Compound & Functional & Energy relative to the starting structure [eV] \\
\hline
Si: the Si(001) surface with 2 P, 1 Si and 1 H added, structure 9b8986 & PBEsol & -2.41 \\